{"formula": "wurtzite aluminum nitride", "case": "W-for-Al substitution, charge -1, spin 2, about Cs symmetry, nucleus: Al with 4 N at 1.85 to 1.90 Å, 3.17 Å from the atom with the most spin, mean of 2 alike", "xc": "HSE06 hybrid DFT", "remark": "sensitive to the k-mesh; the sign means little, as η is near 1", "quadrupole coupling eQVzz/h of ²⁷Al [MHz]": 3.29, "field-gradient asymmetry η": 0.98}